{"formula": "rock-salt ZrN", "sg": "Fm-3m, #225", "case": "Lu_Zr defect, sublattice concentration 1/27", "xc": "r²SCAN+D3(BJ)-ATM", "energy of substitution [eV]": -0.27}
{"formula": "Mg2PbMnO6", "sg": "R3, #146", "case": "Sb_Mg defect (site 1 of 2), sublattice concentration 1/8", "xc": "AM05", "remark": "doubtful: it includes the strain energy of another functional's geometry", "energy of substitution [eV]": 2.52}
{"formula": "AuAgIn", "sg": "P3m1, #156", "case": "Zn_In defect (site 4 of 4), sublattice concentration 1/16", "xc": "r²SCAN+SOC", "remark": "doubtful: it includes the strain energy of another functional's geometry", "energy of substitution [eV]": 0.03}
{"formula": "Sc4BiS2", "sg": "P2_1/m, #11", "case": "Pb_Bi defect, sublattice concentration 1/4", "xc": "mBEEF", "remark": "doubtful: it includes the strain energy of another functional's geometry", "energy of substitution [eV]": 0.25}
{"formula": "SrAu2Ag2", "sg": "I4/mmm, #139", "case": "Li_Ag defect, sublattice concentration 1/10", "xc": "rev-vdW-DF2", "remark": "doubtful: it includes the strain energy of another functional's geometry", "energy of substitution [eV]": -0.68}
{"formula": "Heusler ScPd2Al", "case": "Ga_Al defect, sublattice concentration 1/8", "xc": "DFT-HSE06", "remark": "doubtful: it includes the strain energy of another functional's geometry", "energy of substitution [eV]": 0.25}
{"formula": "RbAuC2", "sg": "P4/mmm", "case": "Na substituting for Rb, 1 in 8", "xc": "DFT-r2SCAN", "energy of substitution [eV]": 0.61}
{"formula": "Ti2NbZn", "sg": "P4/mmm, #123", "case": "Ta_Nb defect, sublattice concentration 1/8", "xc": "mBEEF", "remark": "doubtful: it includes the strain energy of another functional's geometry", "energy of substitution [eV]": 0.15}
{"formula": "NiCo2S4", "sg": "I4_1/amd, #141", "case": "In_Ni defect, sublattice concentration 1/4", "xc": "DFT-PBEsol", "energy of substitution [eV]": 0.95}
{"formula": "La2YSnN", "sg": "P2/m, #10", "case": "Sc_Y defect, sublattice concentration 1/6", "xc": "DFT-PBEsol", "energy of substitution [eV]": 0.10}
{"formula": "Cd4S3Se", "sg": "C2/m, #12", "case": "Br_S defect (site 2 of 2), sublattice concentration 1/12", "xc": "PET-MAD-S 1.6 (machine-learned potential)", "energy of substitution [eV]": -0.61}
{"formula": "Sr5Ag3", "sg": "Fmmm, #69", "case": "Ba_Sr defect (4-fold site), sublattice concentration 1/20", "xc": "DFT-r2SCAN", "energy of substitution [eV]": 0.10}
{"formula": "1T-TiTe2", "sg": "P-3m1", "case": "Ga substituting for Ti, 1 in 9", "xc": "rev-vdW-DF2", "energy of substitution [eV]": 2.31}
{"formula": "O₉Sc₄Sr₃", "sg": "R3, no. 146", "case": "substitutional mercury impurity at the scandium site (site 2 of 4), 1 in 8", "xc": "DFT-r2SCAN", "energy of substitution [eV]": 10.00}
{"formula": "Mg4Pt2Ag", "sg": "R-3m, #166", "case": "Cd_Ag defect, sublattice concentration 1/4", "xc": "DFT-r2SCAN", "energy of substitution [eV]": 0.05}
{"formula": "Ni6CuAl5", "sg": "C2/m", "case": "Rh substituting for Ni (next to 7 Al, 1 Cu and 6 Ni), 1 in 12", "xc": "DFT-r2SCAN", "energy of substitution [eV]": -0.68}
{"formula": "Rh5AuIn4", "sg": "P4/mmm, #123", "case": "Ag_Rh defect (next to 8 In and 6 Rh), sublattice concentration 1/20", "xc": "N12", "remark": "doubtful: it includes the strain energy of another functional's geometry", "energy of substitution [eV]": 1.18}
{"formula": "Ga3Al3P2As4", "sg": "Pmm2, #25", "case": "Ge_Ga defect (next to 3 As and 1 P), sublattice concentration 1/6", "xc": "PBEsol+D3(BJ)", "remark": "doubtful: it includes the strain energy of another functional's geometry", "energy of substitution [eV]": 1.39}
{"formula": "CsCl-type RhIn", "case": "Fe_In defect, sublattice concentration 1/16", "xc": "PET-OMat-S (machine-learned potential)", "energy of substitution [eV]": 0.91}
{"formula": "antiperovskite Y3AlC", "case": "Zn_Al defect, sublattice concentration 1/8", "xc": "PET-OMat-S (machine-learned potential)", "energy of substitution [eV]": 0.84}
{"formula": "TaWSSe3", "sg": "P3m1", "case": "Bi substituting for W (next to 6 Se), 1 in 6", "xc": "PET-MAD-S 1.6 (machine-learned potential)", "remark": "doubtful: it includes the strain energy of another functional's geometry", "energy of substitution [eV]": 3.94}
{"formula": "Ta2Al", "sg": "I4_1/amd, #141", "case": "Ti_Ta defect (next to 6 Al and 6 Ta), sublattice concentration 1/16", "xc": "TM", "remark": "doubtful: it includes the strain energy of another functional's geometry", "energy of substitution [eV]": -0.33}
{"formula": "Ba2CuO3", "sg": "Immm", "case": "S substituting for O (next to 2 Cu), 1 in 15", "xc": "DFT-HSE06", "remark": "doubtful: it includes the strain energy of another functional's geometry", "energy of substitution [eV]": 1.96}
{"formula": "Ti2Ta2Ge3Si5", "sg": "C2, #5", "case": "In_Si defect (next to 4 Ge, 5 Si, 3 Ta and 2 Ti), sublattice concentration 1/10", "xc": "DFT-HSE06", "remark": "doubtful: it includes the strain energy of another functional's geometry", "energy of substitution [eV]": 1.24}